According to DFT (LDA), TlGeP in P3m1 has an elastic stiffness coefficient c$_{33}$ of 129.9 GPa, an elastic stiffness coefficient c$_{44}$ of 29.45 GPa, a Poisson's ratio (Voigt–Reuss–Hill average) of 0.267, a v$_{L}$ (polycrystal) of 3.909 km/s, a transverse wave speed c$_{T}$ in a polycrystalline solid of 2.203 km/s and a Debye temperature from elastic constants of 249.3 K. According to DFT-PBEsol, intermetallic MgYRhCu in F$\bar{4}$3m has a Debye temperature from elastic constants of 262.7 K.